{"compound": "Ag4WO5", "space_group": "I-4", "system": "(1 2 1) slab", "method": "r2SCAN+U", "remark": "may be polar", "γ_surf [J/m^2]": 0.52}